Relaxed structures from a DFT study of the reaction N (adatom) + Si (top layer) → N (top layer) + Si (adatom) (incorporation of an adatom) on clean Si(001)-2×1, strained by −3.0% in its plane

They can include metastable forms and reference structures, such as a clean host or a free molecule. Learned potentials proposed many of the starting structures, and made any amorphous part.

A slab (H32NSi112, net moment 1 μB), relaxed in r2SCAN+rVV10 with the first 64 atoms held:
145
Lattice="14.9135 0 0 0 14.9135 0 0 0 22.5" pbc="T T F"
H 1.864 0.753 6
H 5.593 0.753 6
H 9.321 0.753 6
H 13.049 0.753 6
H 1.864 2.975 6
H 5.593 2.975 6
H 9.321 2.975 6
H 13.049 2.975 6
H 1.864 4.482 6
H 5.593 4.482 6
H 9.321 4.482 6
H 13.049 4.482 6
H 1.864 6.704 6
H 5.593 6.704 6
H 9.321 6.704 6
H 13.049 6.704 6
H 1.864 8.21 6
H 5.593 8.21 6
H 9.321 8.21 6
H 13.049 8.21 6
H 1.864 10.432 6
H 5.593 10.432 6
H 9.321 10.432 6
H 13.049 10.432 6
H 1.864 11.938 6
H 5.593 11.938 6
H 9.321 11.938 6
H 13.049 11.938 6
H 1.864 14.16 6
H 5.593 14.16 6
H 9.321 14.16 6
H 13.049 14.16 6
Si 1.864 1.864 6.993
Si 5.593 1.864 6.993
Si 9.321 1.864 6.993
Si 13.049 1.864 6.993
Si 1.864 5.593 6.993
Si 5.593 5.593 6.993
Si 9.321 5.593 6.993
Si 13.049 5.593 6.993
Si 1.864 9.321 6.993
Si 5.593 9.321 6.993
Si 9.321 9.321 6.993
Si 13.049 9.321 6.993
Si 1.864 13.049 6.993
Si 5.593 13.049 6.993
Si 9.321 13.049 6.993
Si 13.049 13.049 6.993
Si 0 1.864 8.38
Si 3.728 1.864 8.38
Si 7.457 1.864 8.38
Si 11.185 1.864 8.38
Si 0 5.593 8.38
Si 3.728 5.593 8.38
Si 7.457 5.593 8.38
Si 11.185 5.593 8.38
Si 0 9.321 8.38
Si 3.728 9.321 8.38
Si 7.457 9.321 8.38
Si 11.185 9.321 8.38
Si 0 13.049 8.38
Si 3.728 13.049 8.38
Si 7.457 13.049 8.38
Si 11.185 13.049 8.38
Si 3.762 7.454 9.748
Si 7.423 7.454 9.749
Si 11.255 7.459 9.743
Si 3.782 0.004 9.768
Si 3.762 3.736 9.783
Si 7.393 3.729 9.774
Si 11.209 3.725 9.766
Si 14.841 3.734 9.782
Si 14.91 7.449 9.752
Si 3.771 11.178 9.778
Si 7.404 11.186 9.77
Si 11.215 11.189 9.759
Si 14.879 11.195 9.755
Si 7.452 14.909 9.784
Si 11.223 14.911 9.792
Si 14.87 14.911 9.779
Si 9.346 7.445 11.006
Si 1.875 0.002 11.059
Si 1.841 3.73 11.064
Si 9.303 3.68 11.058
Si 1.882 7.455 11.073
Si 1.857 11.185 11.065
Si 9.31 11.209 11.057
Si 9.339 14.877 11.137
Si 5.617 0.018 11.24
Si 5.582 7.443 11.198
Si 13.091 7.446 11.202
Si 13.05 11.23 11.209
Si 13.001 3.75 11.277
Si 5.584 3.759 11.286
Si 5.594 11.159 11.275
Si 13.049 14.91 11.281
Si 9.303 5.576 12.341
Si 9.286 9.314 12.342
Si 1.854 1.864 12.425
Si 1.852 5.589 12.436
Si 1.857 9.324 12.433
Si 1.858 13.052 12.422
Si 9.302 1.853 12.478
Si 9.359 12.996 12.511
Si 13.117 9.336 12.552
Si 5.594 1.878 12.693
Si 13.026 1.876 12.704
Si 13.015 5.642 12.703
Si 5.614 5.656 12.712
Si 5.582 9.247 12.679
Si 13.017 13.037 12.727
Si 5.564 13.059 12.654
Si 11.138 9.284 13.742
Si 7.646 5.809 13.931
Si 7.589 8.999 13.888
Si 3.63 1.756 13.974
Si 11.079 1.758 14.031
Si 0.08 1.986 13.983
Si 7.523 2.064 14.032
Si 0.068 5.481 13.982
Si 3.634 5.733 13.991
Si 11.007 5.716 13.965
Si 3.631 9.192 13.987
Si 0.067 9.444 13.972
Si 0.087 12.931 13.974
Si 7.495 12.955 13.959
Si 3.63 13.18 13.975
Si 11.083 13.011 14.105
N 8.139 7.437 14.567
Si 0.985 0.002 14.723
Si 2.737 3.744 14.722
Si 0.959 7.465 14.728
Si 2.743 11.188 14.713
Si 8.422 0.034 14.789
Si 10.138 3.743 14.767
Si 9.878 7.549 14.979
Si 8.077 10.976 15.102
Si 10.407 11.016 15.199
Si 7.941 3.952 15.45
Si 3.189 0.011 15.515
Si 0.531 3.735 15.515
Si 3.157 7.466 15.534
Si 0.536 11.186 15.508
Si 10.625 14.879 15.5
Si 11.301 9.007 16.11

A slab (H32NSi112, net moment 1 μB), relaxed in r2SCAN+rVV10 with the first 64 atoms held:
145
Lattice="14.9135 0 0 0 14.9135 0 0 0 22.5" pbc="T T F"
H 1.864 0.753 6
H 5.593 0.753 6
H 9.321 0.753 6
H 13.049 0.753 6
H 1.864 2.975 6
H 5.593 2.975 6
H 9.321 2.975 6
H 13.049 2.975 6
H 1.864 4.482 6
H 5.593 4.482 6
H 9.321 4.482 6
H 13.049 4.482 6
H 1.864 6.704 6
H 5.593 6.704 6
H 9.321 6.704 6
H 13.049 6.704 6
H 1.864 8.21 6
H 5.593 8.21 6
H 9.321 8.21 6
H 13.049 8.21 6
H 1.864 10.432 6
H 5.593 10.432 6
H 9.321 10.432 6
H 13.049 10.432 6
H 1.864 11.938 6
H 5.593 11.938 6
H 9.321 11.938 6
H 13.049 11.938 6
H 1.864 14.16 6
H 5.593 14.16 6
H 9.321 14.16 6
H 13.049 14.16 6
Si 1.864 1.864 6.993
Si 5.593 1.864 6.993
Si 9.321 1.864 6.993
Si 13.049 1.864 6.993
Si 1.864 5.593 6.993
Si 5.593 5.593 6.993
Si 9.321 5.593 6.993
Si 13.049 5.593 6.993
Si 1.864 9.321 6.993
Si 5.593 9.321 6.993
Si 9.321 9.321 6.993
Si 13.049 9.321 6.993
Si 1.864 13.049 6.993
Si 5.593 13.049 6.993
Si 9.321 13.049 6.993
Si 13.049 13.049 6.993
Si 0 1.864 8.38
Si 3.728 1.864 8.38
Si 7.457 1.864 8.38
Si 11.185 1.864 8.38
Si 0 5.593 8.38
Si 3.728 5.593 8.38
Si 7.457 5.593 8.38
Si 11.185 5.593 8.38
Si 0 9.321 8.38
Si 3.728 9.321 8.38
Si 7.457 9.321 8.38
Si 11.185 9.321 8.38
Si 0 13.049 8.38
Si 3.728 13.049 8.38
Si 7.457 13.049 8.38
Si 11.185 13.049 8.38
Si 11.211 7.461 9.748
Si 7.422 0.006 9.791
Si 11.195 0.004 9.782
Si 14.845 0.002 9.777
Si 0.001 3.721 9.755
Si 3.805 3.733 9.779
Si 7.437 3.725 9.767
Si 11.248 3.725 9.763
Si 3.718 7.459 9.751
Si 7.388 7.459 9.753
Si 14.864 7.467 9.753
Si 3.793 11.176 9.781
Si 7.424 11.185 9.762
Si 11.255 11.184 9.768
Si 14.873 11.178 9.784
Si 3.756 14.91 9.767
Si 9.299 7.479 11.024
Si 9.339 11.235 11.033
Si 9.314 0.04 11.133
Si 1.896 3.727 11.067
Si 9.346 3.698 11.056
Si 1.831 7.455 11.074
Si 1.879 11.179 11.065
Si 1.845 14.907 11.057
Si 13.094 3.698 11.211
Si 5.536 7.456 11.2
Si 13.038 7.485 11.207
Si 13.009 -0.001 11.266
Si 5.638 3.74 11.272
Si 5.631 11.155 11.274
Si 13.052 11.154 11.293
Si 5.575 14.9 11.25
Si 9.294 5.592 12.338
Si 1.864 1.856 12.421
Si 1.856 5.588 12.438
Si 1.845 9.32 12.439
Si 9.338 9.368 12.354
Si 1.862 13.046 12.424
Si 9.329 13.053 12.441
Si 9.323 1.913 12.519
Si 13.116 5.595 12.556
Si 5.588 1.854 12.676
Si 13.042 1.877 12.701
Si 5.584 5.65 12.674
Si 5.593 9.255 12.696
Si 12.977 9.272 12.745
Si 5.599 13.027 12.686
Si 13.036 13.042 12.696
Si 11.14 5.652 13.749
Si 7.593 5.856 13.878
Si 7.608 8.993 13.913
Si 0.094 1.734 13.974
Si 7.516 1.845 14
Si 3.636 1.98 13.972
Si 3.638 5.486 13.982
Si 0.064 5.704 13.985
Si 0.058 9.186 13.996
Si 10.957 9.314 14.032
Si 3.63 9.425 13.987
Si 3.639 12.924 13.975
Si 11.083 12.924 14.002
Si 7.563 13.025 13.976
Si 0.088 13.158 13.976
Si 11.123 2.019 14.078
N 8.147 7.425 14.562
Si 0.98 3.724 14.715
Si 2.707 7.453 14.73
Si 0.977 11.168 14.726
Si 2.74 14.91 14.721
Si 10.192 0.008 14.77
Si 8.455 10.992 14.813
Si 9.905 7.379 14.971
Si 8.002 3.877 15.097
Si 10.331 3.935 15.219
Si 7.981 14.887 15.425
Si 3.187 3.729 15.506
Si 0.507 7.442 15.529
Si 10.663 11.135 15.523
Si 3.185 11.18 15.512
Si 0.537 14.903 15.516
Si 11.289 5.89 16.126

A slab (H32NSi112, net moment 1 μB), relaxed in r2SCAN+rVV10 with the first 64 atoms held:
145
Lattice="14.9135 0 0 0 14.9135 0 0 0 22.5" pbc="T T F"
H 1.864 0.753 6
H 5.593 0.753 6
H 9.321 0.753 6
H 13.049 0.753 6
H 1.864 2.975 6
H 5.593 2.975 6
H 9.321 2.975 6
H 13.049 2.975 6
H 1.864 4.482 6
H 5.593 4.482 6
H 9.321 4.482 6
H 13.049 4.482 6
H 1.864 6.704 6
H 5.593 6.704 6
H 9.321 6.704 6
H 13.049 6.704 6
H 1.864 8.21 6
H 5.593 8.21 6
H 9.321 8.21 6
H 13.049 8.21 6
H 1.864 10.432 6
H 5.593 10.432 6
H 9.321 10.432 6
H 13.049 10.432 6
H 1.864 11.938 6
H 5.593 11.938 6
H 9.321 11.938 6
H 13.049 11.938 6
H 1.864 14.16 6
H 5.593 14.16 6
H 9.321 14.16 6
H 13.049 14.16 6
Si 1.864 1.864 6.993
Si 5.593 1.864 6.993
Si 9.321 1.864 6.993
Si 13.049 1.864 6.993
Si 1.864 5.593 6.993
Si 5.593 5.593 6.993
Si 9.321 5.593 6.993
Si 13.049 5.593 6.993
Si 1.864 9.321 6.993
Si 5.593 9.321 6.993
Si 9.321 9.321 6.993
Si 13.049 9.321 6.993
Si 1.864 13.049 6.993
Si 5.593 13.049 6.993
Si 9.321 13.049 6.993
Si 13.049 13.049 6.993
Si 0 1.864 8.38
Si 3.728 1.864 8.38
Si 7.457 1.864 8.38
Si 11.185 1.864 8.38
Si 0 5.593 8.38
Si 3.728 5.593 8.38
Si 7.457 5.593 8.38
Si 11.185 5.593 8.38
Si 0 9.321 8.38
Si 3.728 9.321 8.38
Si 7.457 9.321 8.38
Si 11.185 9.321 8.38
Si 0 13.049 8.38
Si 3.728 13.049 8.38
Si 7.457 13.049 8.38
Si 11.185 13.049 8.38
Si 3.757 7.463 9.741
Si 7.426 7.465 9.746
Si 11.27 7.458 9.733
Si 3.801 0.005 9.783
Si 7.442 0.005 9.78
Si 11.221 0.004 9.793
Si 14.881 0 9.775
Si 3.759 3.731 9.778
Si 7.382 3.718 9.756
Si 11.215 3.72 9.756
Si 14.858 3.722 9.766
Si 14.911 7.467 9.752
Si 3.767 11.18 9.782
Si 7.411 11.18 9.785
Si 11.215 11.187 9.771
Si 14.838 11.176 9.789
Si 9.292 3.652 11.016
Si 9.363 7.481 10.982
Si 9.322 0.017 11.125
Si 1.845 3.729 11.065
Si 1.883 7.46 11.072
Si 1.845 11.186 11.063
Si 9.323 11.204 11.085
Si 1.884 14.912 11.061
Si 13.027 3.707 11.239
Si 5.575 7.49 11.182
Si 13.094 7.484 11.203
Si 5.64 0.022 11.281
Si 5.583 3.751 11.27
Si 5.592 11.172 11.283
Si 12.997 11.151 11.295
Si 13.059 14.905 11.267
Si 9.257 5.566 12.226
Si 1.871 1.862 12.424
Si 1.846 5.592 12.433
Si 1.855 9.327 12.433
Si 9.354 9.304 12.387
Si 1.861 13.05 12.428
Si 9.339 1.891 12.511
Si 9.311 13.05 12.469
Si 13.078 5.624 12.582
Si 5.546 5.674 12.634
Si 5.621 1.905 12.729
Si 13.032 1.858 12.71
Si 5.616 9.274 12.7
Si 12.988 9.257 12.742
Si 13.033 13.034 12.704
Si 5.603 13.052 12.7
Si 11.038 5.632 13.674
Si 7.568 5.903 13.769
Si 7.649 9.08 13.91
Si 3.64 1.755 13.984
Si 0.093 1.977 13.973
Si 0.057 5.478 13.972
Si 3.624 5.733 13.983
Si 3.64 9.195 13.982
Si 0.07 9.429 13.979
Si 0.087 12.925 13.985
Si 7.54 12.88 14.025
Si 11.079 13.117 14.019
Si 3.637 13.171 13.98
Si 11.087 1.781 14.064
Si 7.572 2.051 14.083
Si 11.004 9.1 14.09
N 8.092 7.441 14.498
Si 2.734 3.742 14.718
Si 0.976 7.451 14.723
Si 2.744 11.182 14.722
Si 0.992 14.909 14.727
Si 10.162 11.124 14.788
Si 8.456 14.908 14.829
Si 10.607 3.857 15.028
Si 9.797 7.186 15.032
Si 8.108 4.119 15.195
Si 7.957 10.962 15.411
Si 3.196 0.004 15.518
Si 0.526 3.731 15.503
Si 3.17 7.463 15.529
Si 0.539 11.175 15.513
Si 10.665 14.889 15.534
Si 9.613 5.196 16.694

A slab (H32NSi112, net moment 1 μB), relaxed in r2SCAN+rVV10 with the first 64 atoms held:
145
Lattice="14.9135 0 0 0 14.9135 0 0 0 22.5" pbc="T T F"
H 1.864 0.753 6
H 5.593 0.753 6
H 9.321 0.753 6
H 13.049 0.753 6
H 1.864 2.975 6
H 5.593 2.975 6
H 9.321 2.975 6
H 13.049 2.975 6
H 1.864 4.482 6
H 5.593 4.482 6
H 9.321 4.482 6
H 13.049 4.482 6
H 1.864 6.704 6
H 5.593 6.704 6
H 9.321 6.704 6
H 13.049 6.704 6
H 1.864 8.21 6
H 5.593 8.21 6
H 9.321 8.21 6
H 13.049 8.21 6
H 1.864 10.432 6
H 5.593 10.432 6
H 9.321 10.432 6
H 13.049 10.432 6
H 1.864 11.938 6
H 5.593 11.938 6
H 9.321 11.938 6
H 13.049 11.938 6
H 1.864 14.16 6
H 5.593 14.16 6
H 9.321 14.16 6
H 13.049 14.16 6
Si 1.864 1.864 6.993
Si 5.593 1.864 6.993
Si 9.321 1.864 6.993
Si 13.049 1.864 6.993
Si 1.864 5.593 6.993
Si 5.593 5.593 6.993
Si 9.321 5.593 6.993
Si 13.049 5.593 6.993
Si 1.864 9.321 6.993
Si 5.593 9.321 6.993
Si 9.321 9.321 6.993
Si 13.049 9.321 6.993
Si 1.864 13.049 6.993
Si 5.593 13.049 6.993
Si 9.321 13.049 6.993
Si 13.049 13.049 6.993
Si 0 1.864 8.38
Si 3.728 1.864 8.38
Si 7.457 1.864 8.38
Si 11.185 1.864 8.38
Si 0 5.593 8.38
Si 3.728 5.593 8.38
Si 7.457 5.593 8.38
Si 11.185 5.593 8.38
Si 0 9.321 8.38
Si 3.728 9.321 8.38
Si 7.457 9.321 8.38
Si 11.185 9.321 8.38
Si 0 13.049 8.38
Si 3.728 13.049 8.38
Si 7.457 13.049 8.38
Si 11.185 13.049 8.38
Si 7.425 7.448 9.746
Si 3.757 7.451 9.741
Si 11.27 7.455 9.733
Si 14.881 0 9.775
Si 3.766 3.733 9.782
Si 7.411 3.734 9.785
Si 11.214 3.727 9.771
Si 14.838 3.738 9.789
Si 14.911 7.447 9.752
Si 3.76 11.183 9.778
Si 7.383 11.196 9.756
Si 11.215 11.194 9.756
Si 14.858 11.192 9.765
Si 3.8 14.909 9.783
Si 7.442 14.909 9.78
Si 11.221 14.909 9.793
Si 9.363 7.433 10.982
Si 9.292 11.261 11.016
Si 1.884 0.001 11.061
Si 1.844 3.727 11.063
Si 9.322 3.709 11.085
Si 1.883 7.453 11.072
Si 1.845 11.184 11.065
Si 9.322 14.897 11.125
Si 5.575 7.423 11.182
Si 13.094 7.43 11.203
Si 13.028 11.207 11.239
Si 13.059 0.008 11.268
Si 5.592 3.742 11.283
Si 12.997 3.762 11.295
Si 5.583 11.163 11.27
Si 5.64 14.893 11.281
Si 9.258 9.347 12.226
Si 1.861 1.863 12.428
Si 1.854 5.586 12.433
Si 9.353 5.609 12.386
Si 1.846 9.321 12.432
Si 1.871 13.051 12.424
Si 9.311 1.863 12.471
Si 9.339 13.022 12.51
Si 5.546 9.24 12.634
Si 13.077 9.29 12.582
Si 5.603 1.862 12.699
Si 13.032 1.88 12.704
Si 5.616 5.64 12.701
Si 12.99 5.656 12.742
Si 5.62 13.009 12.729
Si 13.032 13.055 12.711
Si 11.038 9.283 13.675
Si 7.568 9.009 13.769
Si 7.649 5.834 13.909
Si 3.637 1.747 13.979
Si 11.08 1.798 14.021
Si 0.086 1.984 13.984
Si 7.54 2.032 14.027
Si 0.07 5.48 13.98
Si 3.639 5.722 13.983
Si 3.624 9.185 13.982
Si 0.057 9.432 13.969
Si 0.093 12.933 13.975
Si 3.64 13.163 13.985
Si 11.004 5.814 14.087
Si 7.572 12.862 14.081
Si 11.087 13.134 14.063
N 8.093 7.472 14.498
Si 0.993 0.001 14.728
Si 2.744 3.735 14.723
Si 0.975 7.459 14.723
Si 2.734 11.176 14.718
Si 8.456 0.005 14.829
Si 10.163 3.79 14.788
Si 9.799 7.728 15.029
Si 10.607 11.059 15.028
Si 8.109 10.795 15.194
Si 7.958 3.952 15.411
Si 3.197 0.001 15.519
Si 10.665 0.024 15.534
Si 0.538 3.734 15.514
Si 3.17 7.455 15.528
Si 0.526 11.178 15.503
Si 9.612 9.718 16.693

A slab (H32NSi112, net moment 1 μB), relaxed in r2SCAN+rVV10 with the first 64 atoms held:
145
Lattice="14.9135 0 0 0 14.9135 0 0 0 22.5" pbc="T T F"
H 1.864 0.753 6
H 5.593 0.753 6
H 9.321 0.753 6
H 13.049 0.753 6
H 1.864 2.975 6
H 5.593 2.975 6
H 9.321 2.975 6
H 13.049 2.975 6
H 1.864 4.482 6
H 5.593 4.482 6
H 9.321 4.482 6
H 13.049 4.482 6
H 1.864 6.704 6
H 5.593 6.704 6
H 9.321 6.704 6
H 13.049 6.704 6
H 1.864 8.21 6
H 5.593 8.21 6
H 9.321 8.21 6
H 13.049 8.21 6
H 1.864 10.432 6
H 5.593 10.432 6
H 9.321 10.432 6
H 13.049 10.432 6
H 1.864 11.938 6
H 5.593 11.938 6
H 9.321 11.938 6
H 13.049 11.938 6
H 1.864 14.16 6
H 5.593 14.16 6
H 9.321 14.16 6
H 13.049 14.16 6
Si 1.864 1.864 6.993
Si 5.593 1.864 6.993
Si 9.321 1.864 6.993
Si 13.049 1.864 6.993
Si 1.864 5.593 6.993
Si 5.593 5.593 6.993
Si 9.321 5.593 6.993
Si 13.049 5.593 6.993
Si 1.864 9.321 6.993
Si 5.593 9.321 6.993
Si 9.321 9.321 6.993
Si 13.049 9.321 6.993
Si 1.864 13.049 6.993
Si 5.593 13.049 6.993
Si 9.321 13.049 6.993
Si 13.049 13.049 6.993
Si 0 1.864 8.38
Si 3.728 1.864 8.38
Si 7.457 1.864 8.38
Si 11.185 1.864 8.38
Si 0 5.593 8.38
Si 3.728 5.593 8.38
Si 7.457 5.593 8.38
Si 11.185 5.593 8.38
Si 0 9.321 8.38
Si 3.728 9.321 8.38
Si 7.457 9.321 8.38
Si 11.185 9.321 8.38
Si 0 13.049 8.38
Si 3.728 13.049 8.38
Si 7.457 13.049 8.38
Si 11.185 13.049 8.38
Si 3.711 7.462 9.743
Si 7.383 7.464 9.748
Si 11.22 7.466 9.741
Si 3.777 0.004 9.783
Si 7.421 0.005 9.792
Si 11.192 0.004 9.785
Si 14.858 -0.001 9.772
Si 3.795 3.728 9.776
Si 7.414 3.717 9.751
Si 11.252 3.721 9.756
Si 14.897 3.724 9.764
Si 14.862 7.471 9.752
Si 3.795 11.178 9.78
Si 7.441 11.181 9.775
Si 11.256 11.184 9.775
Si 14.868 11.174 9.791
Si 9.33 3.659 11.006
Si 9.303 7.498 10.999
Si 1.856 -0.001 11.059
Si 9.306 0.023 11.136
Si 1.887 3.728 11.066
Si 1.828 7.461 11.072
Si 1.88 11.182 11.064
Si 9.357 11.215 11.066
Si 13.077 3.721 11.236
Si 5.525 7.471 11.185
Si 13.039 7.504 11.207
Si 13.021 14.896 11.25
Si 5.601 0.017 11.29
Si 5.626 3.731 11.267
Si 13.045 11.142 11.312
Si 5.635 11.169 11.271
Si 9.282 5.568 12.221
Si 1.881 1.861 12.426
Si 1.851 5.592 12.43
Si 1.84 9.324 12.439
Si 9.365 9.338 12.397
Si 1.867 13.05 12.424
Si 9.311 1.908 12.507
Si 9.328 13.045 12.465
Si 5.551 5.649 12.629
Si 13.088 5.639 12.577
Si 5.643 1.894 12.747
Si 13.071 1.855 12.674
Si 5.584 9.267 12.683
Si 5.609 13.037 12.697
Si 13.038 13.037 12.701
Si 12.949 9.259 12.786
Si 11.056 5.67 13.678
Si 7.579 5.843 13.752
Si 7.594 8.978 13.89
Si 0.105 1.729 13.975
Si 11.137 1.892 14.012
Si 3.65 1.995 13.988
Si 3.63 5.492 13.973
Si 0.063 5.713 13.972
Si 0.055 9.187 13.999
Si 3.627 9.434 13.985
Si 3.642 12.934 13.975
Si 11.093 12.876 14.019
Si 7.563 13.035 14.006
Si 0.093 13.159 13.975
Si 7.602 1.919 14.104
Si 10.934 9.217 14.139
N 8.091 7.393 14.481
Si 2.749 0.007 14.725
Si 0.973 3.73 14.708
Si 2.71 7.461 14.729
Si 0.979 11.169 14.727
Si 8.428 10.974 14.828
Si 10.185 14.851 14.798
Si 10.599 3.906 15.043
Si 9.81 7.205 15.032
Si 8.115 4.055 15.163
Si 3.176 3.746 15.509
Si 0.514 7.443 15.528
Si 10.632 11.099 15.539
Si 3.186 11.189 15.511
Si 0.545 14.902 15.518
Si 7.985 14.895 15.483
Si 9.539 5.212 16.686

A slab (H32NSi112, net moment 1 μB), relaxed in r2SCAN+rVV10 with the first 64 atoms held:
145
Lattice="14.9135 0 0 0 14.9135 0 0 0 22.5" pbc="T T F"
H 1.864 0.753 6
H 5.593 0.753 6
H 9.321 0.753 6
H 13.049 0.753 6
H 1.864 2.975 6
H 5.593 2.975 6
H 9.321 2.975 6
H 13.049 2.975 6
H 1.864 4.482 6
H 5.593 4.482 6
H 9.321 4.482 6
H 13.049 4.482 6
H 1.864 6.704 6
H 5.593 6.704 6
H 9.321 6.704 6
H 13.049 6.704 6
H 1.864 8.21 6
H 5.593 8.21 6
H 9.321 8.21 6
H 13.049 8.21 6
H 1.864 10.432 6
H 5.593 10.432 6
H 9.321 10.432 6
H 13.049 10.432 6
H 1.864 11.938 6
H 5.593 11.938 6
H 9.321 11.938 6
H 13.049 11.938 6
H 1.864 14.16 6
H 5.593 14.16 6
H 9.321 14.16 6
H 13.049 14.16 6
Si 1.864 1.864 6.993
Si 5.593 1.864 6.993
Si 9.321 1.864 6.993
Si 13.049 1.864 6.993
Si 1.864 5.593 6.993
Si 5.593 5.593 6.993
Si 9.321 5.593 6.993
Si 13.049 5.593 6.993
Si 1.864 9.321 6.993
Si 5.593 9.321 6.993
Si 9.321 9.321 6.993
Si 13.049 9.321 6.993
Si 1.864 13.049 6.993
Si 5.593 13.049 6.993
Si 9.321 13.049 6.993
Si 13.049 13.049 6.993
Si 0 1.864 8.38
Si 3.728 1.864 8.38
Si 7.457 1.864 8.38
Si 11.185 1.864 8.38
Si 0 5.593 8.38
Si 3.728 5.593 8.38
Si 7.457 5.593 8.38
Si 11.185 5.593 8.38
Si 0 9.321 8.38
Si 3.728 9.321 8.38
Si 7.457 9.321 8.38
Si 11.185 9.321 8.38
Si 0 13.049 8.38
Si 3.728 13.049 8.38
Si 7.457 13.049 8.38
Si 11.185 13.049 8.38
Si 14.91 0.011 9.748
Si 3.79 0 9.769
Si 7.441 0.002 9.772
Si 3.771 3.736 9.776
Si 7.411 3.72 9.782
Si 11.212 3.72 9.771
Si 14.853 3.728 9.776
Si 3.763 7.455 9.75
Si 7.438 7.46 9.763
Si 11.26 7.46 9.751
Si 14.882 7.463 9.779
Si 3.752 11.175 9.775
Si 7.386 11.185 9.769
Si 11.2 11.192 9.765
Si 14.861 11.173 9.759
Si 11.221 14.912 9.777
Si 9.368 7.481 11.032
Si 1.886 0.002 11.064
Si 1.854 3.735 11.058
Si 9.317 3.668 11.088
Si 1.879 7.464 11.071
Si 1.839 11.182 11.066
Si 9.287 11.216 11.059
Si 9.326 14.896 11.109
Si 13.088 0.04 11.197
Si 5.586 7.449 11.202
Si 13.03 11.15 11.221
Si 5.622 14.907 11.248
Si 13.017 3.741 11.266
Si 5.591 3.757 11.278
Si 13.056 7.489 11.265
Si 5.569 11.138 11.265
Si 9.322 5.584 12.333
Si 1.871 1.871 12.419
Si 1.867 5.594 12.427
Si 1.851 9.326 12.444
Si 9.319 9.356 12.379
Si 1.829 13.051 12.425
Si 9.343 1.82 12.515
Si 9.215 13.04 12.486
Si 13.107 13.064 12.544
Si 5.58 1.87 12.671
Si 13.059 1.863 12.691
Si 13.044 5.624 12.684
Si 5.623 5.653 12.704
Si 5.612 9.244 12.693
Si 12.981 9.333 12.74
Si 5.548 13.022 12.655
Si 11.152 13.045 13.769
Si 11.045 5.674 13.928
Si 7.66 5.836 13.906
Si 7.627 9.082 13.917
Si 3.636 1.734 13.981
Si 0.103 1.994 13.973
Si 7.506 2.011 14.005
Si 0.089 5.484 13.974
Si 3.646 5.715 13.981
Si 3.645 9.181 13.988
Si 10.979 9.424 14.041
Si 0.059 9.452 13.988
Si 7.422 12.749 14.027
Si 0.044 12.937 13.979
Si 3.607 13.147 13.957
Si 11.147 1.734 14.073
N 8.179 7.452 14.513
Si 2.749 3.727 14.718
Si 0.974 7.473 14.728
Si 2.725 11.16 14.714
Si 0.974 14.909 14.711
Si 10.19 3.722 14.774
Si 8.195 14.817 14.755
Si 9.91 7.496 14.961
Si 10.175 11.298 15.22
Si 10.473 14.754 15.312
Si 7.981 3.926 15.383
Si 0.542 3.738 15.513
Si 3.17 7.447 15.523
Si 7.833 10.904 15.471
Si 0.514 11.197 15.514
Si 3.179 14.89 15.506
Si 11.692 12.859 16.08
